According to DFT-r2SCAN, a stack of pseudomorphic Ge on Si(001) (interface 1) (remark: the same calculation in HSE06 missed its lab check) has a valence band offset (VBM of Ge less that of Si) of 0.90 eV.